Q: What does HSE06+D3(BJ) give for NbPt2S4Te2 in C2/m, no. 12 (remark: doubtful: it includes the strain energy of another functional's geometry)?
A: The heat of formation is -0.4 eV atom⁻¹.

Task: estimate the LDA result for Mg3AuAg2 in P4/mmm, no. 123 (remark: doubtful: it includes the strain energy of another functional's geometry).
Answer: heat of formation -0.4 eV atom⁻¹